1. V4Sc2AgKO14 [P2]: DFT-HSE06 D_calc 3.57 g/cc, ΔE vs. competing phases 2 meV/atom
2. RaRu(SO4)2 [P-3]: DFT-HSE06 volume 14.0 A^3/atom
3. InPtSc2 [P4/mmm]: DFT-r2SCAN magnetic moment per atom 0.00 μ_B/atom
4. Zr2Si2Te4Se3 [P-1]: DFT-HSE06 theoretical direct band gap 0.44 eV, theoretical E_gap with SO coupling 0.26 eV